Computed values

crystal	space group	functional	optical absorption edge at 1 μm⁻¹ (direct transitions only) [eV]	computed absorption edge offset above E_g [eV]	optical absorption edge at 10 μm⁻¹ (direct transitions only) [eV]	direct absorption coefficient at 589 nm [per μm]	ideal solar cell efficiency for a 0.5 μm thick absorber with direct absorption only [%]
C₃H₆KO₇P	P2₁2₁2₁	r2SCAN+rVV10 shifted to the HSE06 gap	6.80	0.09	8.21	0.00	0.0
LiCuP2O6	C2/c	r2SCAN shifted to the HSE06 gap	4.83	0.75	7.09	0.00	0.0
CaCl₉Ge₂Rb₃	P-3m1	r2SCAN+rVV10 shifted to the HSE06 gap	3.34	0.08	3.62	0.00	2.1
HfO₈P₂Rb₂	P-3	r2SCAN shifted to the HSE06 gap	6.98	0.42	7.15	0.00	0.0
Ba₂H₃NO₆	P-62m	r2SCAN shifted to the HSE06 gap	5.01	0.44	6.81	0.00	0.0
Br₈CsIn₂Rb	I-4	r2SCAN+rVV10 shifted to the HSE06 gap	4.15	0.04	4.62	0.00	0.0
Cs2Fe(SO4)2·2H2O	P-1	r2SCAN+U shifted to the HSE06 gap	5.69	1.33	6.23	0.00	0.0
EuBr2	P-3m1	r2SCAN+rVV10 shifted to the HSE06 gap	3.29	0.11	3.54	0.00	2.2